{"compound": "rhombohedral ordered Sn2SbBr0.25Cl0.75", "space_group": "R-3m", "method": "DFT-PBE", "mixing enthalpy with respect to R-3m Sn2SbCl and R-3m Sn2SbBr [meV per atom]": 1.849}
{"compound": "rhombohedral ordered Sn2SbBr0.75Cl0.25", "space_group": "R-3m", "method": "DFT-PBE", "mixing enthalpy with respect to R-3m Sn2SbCl and R-3m Sn2SbBr [meV per atom]": 1.528}